{"compound": "cyclo-CCCCHCHCH adsorbed on Ir(111)", "method": "rev-vdW-DF2", "shortest bond from adsorbate C to surface Ir [Å]": 1.99, "longest C-C bond length within the adsorbate [Å]": 1.42, "C-H bond length within the adsorbate [Å]": 1.09}